A neutral native nitrogen interstitial in Hf6 N7 Ti1 (R-3, No. 148) (supercell size: 28 atoms) was studied in r²SCAN, where its largest shift of a host atom equals 0.607 Å.
Within r²SCAN, a neutral native vanadium interstitial in Cr1 Ga1 O6 V2 (R3, No. 146) (supercell size: 40 atoms) is found to have a largest shift of a host atom of 0.326 Å.
Within r²SCAN, neutral interstitial carbon in Ga1 Sc3 (Pm-3m, No. 221) (supercell size: 32 atoms) is found to have a largest shift of a host atom of 0.023 Å.
Neutral interstitial copper in Br1 I1 Pb1 (R-3m, No. 166) (supercell size: 24 atoms) was studied in r²SCAN+D3(BJ), where its largest shift of a host atom equals 0.128 Å.
Neutral interstitial oxygen in Co1 Ru5 W2 (Amm2, No. 38) (supercell size: 32 atoms) was studied in r²SCAN, where its largest shift of a host atom equals 0.278 Å.
Within r²SCAN+rVV10, a neutral Cu interstitial in Pt2S2SeTe (Cm) (36-atom cell) is found to have a largest shift of a host atom of 0.138 Å.
A neutral native tellurium interstitial in Cl3 Rh1 Te6 (R-3c, No. 167) (supercell size: 40 atoms) was studied in r²SCAN+D3(BJ), where its largest shift of a host atom equals 1.696 Å.
Within r²SCAN, a neutral native lead interstitial in ordered PbSe0.25Te0.75 (Pm, No. 6) (supercell size: 32 atoms) is found to have a largest shift of a host atom of 0.675 Å.
The neutral vanadium vacancy (8-fold site) in Ni1 V8 (I4/mmm, No. 139) (supercell size: 27 atoms) was studied in r²SCAN, where its largest shift of a host atom equals 0.140 Å.
A neutral native strontium interstitial in Ca1 Sn1 Sr1 (P31m, No. 157) (supercell size: 27 atoms) was studied in r²SCAN, where its largest shift of a host atom equals 2.294 Å.
The neutral gold vacancy (9-fold site) in Au3 Ba1 Si1 (I4mm, No. 107) (supercell size: 25 atoms) was studied in r²SCAN, where its largest shift of a host atom equals 0.394 Å.
Within HSE06, a neutral native oxygen interstitial in alpha-cristobalite GeO2 (supercell size: 24 atoms) is found to have a largest shift of a host atom of 0.603 Å.
A neutral native boron interstitial in B1 La2 Pd6 (P-3m1, No. 164) (supercell size: 27 atoms) was studied in r²SCAN, where its largest shift of a host atom equals 0.348 Å.
Within r²SCAN, a neutral native tungsten interstitial in hP16-WB3 (supercell size: 48 atoms) is found to have a largest shift of a host atom of 0.088 Å.
Within r²SCAN+D3(BJ), neutral interstitial copper in At1 Bi1 S1 (P21/m, No. 11) (supercell size: 24 atoms) is found to have a largest shift of a host atom of 0.397 Å.
Neutral interstitial nitrogen in Ir4 La3 P4 (Immm, No. 71) (supercell size: 33 atoms) was studied in r²SCAN, where its largest shift of a host atom equals 0.252 Å.